Computed values

Within PBEsol, Cd2HgZn3Te6 (P31m) is found to have an average electron effective mass of 0.05 m_0.